Calculated properties

Compound, Symmetry, System, Functional, Remark, Result
(10-10)-oriented Al2MoTi3 surface, P-3m1, thickness t = 7.7 Å, HSE06 hybrid DFT, doubtful: it includes the strain energy of another functional's geometry, surface formation energy 2.51 J/m²
Sn2Au3Sb, -, "(110)-cut slab, ca. 13 Å thick, in the ordered crystal's own setting", HISS, doubtful, density of states within about 0.2 eV of the Fermi energy 0.354 states/eV per atom
CaKClBr2, Cmcm, -, r2SCAN meta-GGA, -, E_form -2.41 eV per atom
Ga2InZr2, P4/mbm, -, r2SCAN+SOC, -, E_form -0.58 eV per atom